With PET-MAD-S 1.6+D3(BJ) (machine-learned potential), we obtain for NbMo₂ReS₈ (Pm, no. 6) a lowest ω_opt(Γ) (< 0 if imaginary) of 85.94 cm⁻¹.
With PET-OMAD-S (machine-learned potential), we obtain for AgInTe2 (R3m) a lowest ω_opt(Γ) (< 0 if imaginary) of 24.67 cm⁻¹.
With MACE-MPA-0+D3(BJ) (machine-learned potential), we obtain for Ga₃Te₂Se (Cm, no. 8) a lowest ω_opt(Γ) (< 0 if imaginary) of 36.93 cm⁻¹.
With PET-MAD-S 1.6 (machine-learned potential), we obtain for Ta₂VSi₆ (C222, no. 21) a lowest ω_opt(Γ) (< 0 if imaginary) of 127.8 cm⁻¹.
With GGA-PBEsol, we obtain for AlIn₅As₆ (Cm, no. 8) a lowest ω_opt(Γ) (< 0 if imaginary) of 42.48 cm⁻¹.
With MACE-MPA-0 (machine-learned potential), we obtain for ordered GaAs₀.₂Sb₀.₈ (Imm2, no. 44) a lowest ω_opt(Γ) (< 0 if imaginary) of 45.95 cm⁻¹.
Calculations on NiCu₂Al (F4̄3m, no. 216) with SevenNet-0 (machine-learned potential) yield a lowest ω_opt(Γ) (< 0 if imaginary) of 144.9 cm⁻¹.
With MACE-MPA-0+D3(BJ) (machine-learned potential), we obtain for LaLuO₃ (P3m1, no. 156) a lowest ω_opt(Γ) (< 0 if imaginary) of 85.65 cm⁻¹.
With PET-OMAD-S (machine-learned potential), we obtain for Ti2VMoN2 (Imm2) a lowest ω_opt(Γ) (< 0 if imaginary) of 150.9 cm⁻¹.
Calculations on TaNbCN (P3m1, no. 156) with MACE-MPA-0 (machine-learned potential) yield a lowest ω_opt(Γ) (< 0 if imaginary) of 130.5 cm⁻¹.
Calculations on RhCo (P6̄m2, no. 187) with PET-OMat-S (machine-learned potential) yield a lowest ω_opt(Γ) (< 0 if imaginary) of 162.8 cm⁻¹.
With PET-MAD-S 1.6 (machine-learned potential), we obtain for LaPdRuSn₂ (I4̄m2, no. 119) a lowest ω_opt(Γ) (< 0 if imaginary) of 59.20 cm⁻¹.
Calculations on ordered Ga₀.₂Al₀.₈Sb (R3m, no. 160) with GGA-PBE yield a lowest ω_opt(Γ) (< 0 if imaginary) of 34.73 cm⁻¹.
With PET-OMat-S (machine-learned potential), we obtain for CoAg₂Sn₂ (P6̄m2, no. 187) a lowest ω_opt(Γ) (< 0 if imaginary) of 75.50 cm⁻¹.
Calculations on InVC2 (R3m) with PET-OMat-S (machine-learned potential) yield a lowest ω_opt(Γ) (< 0 if imaginary) of 120.3 cm⁻¹.
Calculations on ordered GeTe₀.₅Se₀.₅ (R3m, no. 160) with PET-OMat-S (machine-learned potential) yield a lowest ω_opt(Γ) (< 0 if imaginary) of 42.57 cm⁻¹.
Calculations on Fe₂CoNi (Pmmm, no. 47) with EAM (force field) yield a lowest ω_opt(Γ) (< 0 if imaginary) of 84.08 cm⁻¹.
Calculations on YScInN₃ (Imm2, no. 44) with GGA-PBE yield a lowest ω_opt(Γ) (< 0 if imaginary) of 112.9 cm⁻¹.
Calculations on ordered PbSe₀.₈Te₀.₂ (R3̄m, no. 166) with PET-OMat-S (machine-learned potential) yield a lowest ω_opt(Γ) (< 0 if imaginary) of 18.70 cm⁻¹.
Calculations on InGa₂Al₂As₅ (R3m, no. 160) with GGA-PBEsol yield a lowest ω_opt(Γ) (< 0 if imaginary) of 36.84 cm⁻¹.
With PET-MAD-S 1.6+D3(BJ) (machine-learned potential), we obtain for In2TeSe (R3m) a lowest ω_opt(Γ) (< 0 if imaginary) of 35.10 cm⁻¹.
With GGA-PBEsol, we obtain for HgZn5Te6 (Cm) a lowest ω_opt(Γ) (< 0 if imaginary) of 33.36 cm⁻¹.
With PET-OMat-S (machine-learned potential), we obtain for In2SeS (Pmn21) a lowest ω_opt(Γ) (< 0 if imaginary) of 35.05 cm⁻¹.
Calculations on TiNbSi₄ (F222, no. 22) with PET-MAD-S 1.6 (machine-learned potential) yield a lowest ω_opt(Γ) (< 0 if imaginary) of 199.4 cm⁻¹.
Calculations on SnPtS₂Se₂ (Pm, no. 6) with PET-OMat-S+D3(BJ) (machine-learned potential) yield a lowest ω_opt(Γ) (< 0 if imaginary) of 92.66 cm⁻¹.
Calculations on LaPtNiSi2 (I4mm) with PET-OMat-S (machine-learned potential) yield a lowest ω_opt(Γ) (< 0 if imaginary) of 100.6 cm⁻¹.
Calculations on CoCu₃ (Fm3̄m, no. 225) with EAM (force field) yield a lowest ω_opt(Γ) (< 0 if imaginary) of 185.1 cm⁻¹.
With GGA-PBE, we obtain for Ga₃Al₂As₂Sb₃ (R3m, no. 160) a lowest ω_opt(Γ) (< 0 if imaginary) of 34.83 cm⁻¹.
With GGA-PBE, we obtain for Zr₂OsCu (P4/mmm, no. 123) a lowest ω_opt(Γ) (< 0 if imaginary) of 116.6 cm⁻¹.
Calculations on Cd₂Hg₂ZnS₅ (Imm2, no. 44) with Stillinger-Weber (force field) yield a lowest ω_opt(Γ) (< 0 if imaginary) of 44.24 cm⁻¹.
With MACE-MPA-0 (machine-learned potential), we obtain for Mo₃MnAl₂ (P4mm, no. 99) a lowest ω_opt(Γ) (< 0 if imaginary) of 94.51 cm⁻¹.
With MACE-MPA-0 (machine-learned potential), we obtain for Al₂NP (R3m, no. 160) a lowest ω_opt(Γ) (< 0 if imaginary) of 157.7 cm⁻¹.